formula; space group; theory; remark; mean distance to the nearest neighbour [Å]; lattice constant c [Å]
Zr3CN2; P-3m1; GGA-PBE; doubtful; 2.301; 8.016